DFT (r2SCAN) run on Ca6Cu2Sn7 (C2/m, No. 12) finished: DOS at the Fermi level (SOC included) = 0.27 per eV per atom